formula & space group & method & calculated blueshift of the absorption onset from the bandgap [eV] & E$_{onset}$ (direct absorption, α = 10/μm) [eV] & optical absorption coefficient for vertical transitions at a wavelength of 589 nm [per μm] & limiting efficiency of a 0.5-micrometre-thick solar cell based on the direct absorption spectrum [%] \\
\hline
PbGe$_3$S$_4$ & #6 & r²SCAN+rVV10 shifted to the HSE06 gap & 0.48 & 2.41 & 3.0 & 17.4 \\
AgSiTeO$_6$ & #15 & r²SCAN shifted to the HSE06 gap & 0.10 & 2.28 & 0.00 & 17.4 \\
Ca$_2$FeNpO$_6$ & #2 & r²SCAN+U shifted to the HSE06 gap & 0.55 & 3.29 & 0.00 & 11.4 \\
Ra$_2$LuMoO$_6$ & #71 & r²SCAN+U shifted to the HSE06 gap & 0.55 & 1.66 & 0.23 & 10.5 \\
LiBaPuO$_3$ & #11 & r²SCAN shifted to the HSE06 gap & 0.00 & 2.25 & 6.6 & 29.7 \\
Ba$_8$Y$_4$CuW$_3$O$_{24}$ & #139 & r²SCAN shifted to the HSE06 gap & 1.11 & 3.67 & 0.00 & 1.6 \\
BaSr3Pb2 & Pmc21 & r²SCAN shifted to the HSE06 gap & 0.12 & 1.24 & 63 & 8.7 \\
Na3PSe3S & R3c & r²SCAN shifted to the HSE06 gap & 1.16 & 4.23 & 0.00 & 2.0 \\
Rb2LiLuSb2 & Ibam & r²SCAN+rVV10 shifted to the HSE06 gap & 0.61 & 2.48 & 0.40 & 16.2 \\
Tl$_2$CS$_3$ & #15 & r²SCAN+rVV10 shifted to the HSE06 gap & 0.28 & 2.50 & 0.00 & 12.1 \\
Li2ZrI6 & R-3 & r²SCAN+rVV10 shifted to the HSE06 gap & 0.10 & 2.86 & 0.00 & 9.0 \\
K$_2$SrNpTe$_4$ & #10 & r²SCAN+rVV10 shifted to the HSE06 gap & 0.38 & 1.79 & 14 & 21.4 \\